{"compound": "Mn2ScTaO6", "space_group": "R3", "method": "r²SCAN+U", "donor d-state share of the VB top or acceptor d-state share of the CB bottom (whichever is smaller) [%]": 50}
{"compound": "Mn3MoO6", "space_group": "R3", "method": "r²SCAN+U", "donor d-state share of the VB top or acceptor d-state share of the CB bottom (whichever is smaller) [%]": 50}
{"compound": "BFN", "space_group": "Fm-3m", "method": "r²SCAN+U", "donor d-state share of the VB top or acceptor d-state share of the CB bottom (whichever is smaller) [%]": 6}
{"compound": "Li3Co2VO6", "space_group": "C2", "method": "r²SCAN+U", "donor d-state share of the VB top or acceptor d-state share of the CB bottom (whichever is smaller) [%]": 57}
{"compound": "double perovskite barium ferromolybdate", "space_group": "Fm-3m", "method": "r²SCAN+U", "donor d-state share of the VB top or acceptor d-state share of the CB bottom (whichever is smaller) [%]": 57}
{"compound": "MnTa2O5F2", "space_group": "I-4m2", "method": "r²SCAN+U", "donor d-state share of the VB top or acceptor d-state share of the CB bottom (whichever is smaller) [%]": 7}
{"compound": "Ag3VS4", "space_group": "P-43m", "method": "PBEsol", "donor d-state share of the VB top or acceptor d-state share of the CB bottom (whichever is smaller) [%]": 28}
{"compound": "Mn3Nb6O11", "space_group": "P-3m1", "method": "r²SCAN+U", "donor d-state share of the VB top or acceptor d-state share of the CB bottom (whichever is smaller) [%]": 2}
{"compound": "CdFeMo2O8", "space_group": "I-4", "method": "r²SCAN+U", "donor d-state share of the VB top or acceptor d-state share of the CB bottom (whichever is smaller) [%]": 57}
{"compound": "CoWO4·H2O", "space_group": "C2/c", "method": "r²SCAN+U", "donor d-state share of the VB top or acceptor d-state share of the CB bottom (whichever is smaller) [%]": 10}
{"compound": "tetragonal MnV2O4", "space_group": "I41/a", "method": "r²SCAN+U", "donor d-state share of the VB top or acceptor d-state share of the CB bottom (whichever is smaller) [%]": 1}